Computed values

| Crystal | System | Method | Remark | Quadrupole coupling C_Q of ¹⁷O [MHz] |
|---|---|---|---|---|
| a-InGaZnO$_4$ model prepared by cooling at 3 K/ps | O atom (bonded to 1 In and 2 Ga; 3.72 Å from the defect) at interstitial H (charge -1; as a hydroxyl; nearest metals In at 2.5 Å, Zn at 2.6 Å, In at 2.6 Å, Ga at 2.8 Å and Zn at 2.8 Å) | LAK on r²SCAN geometries | such values missed their lab check; a learned potential made the glass; it may ionize in a larger cell; metals trap two of the electrons, and in HSE06 such forms are almost never as stable as charge +1 | 3.89 |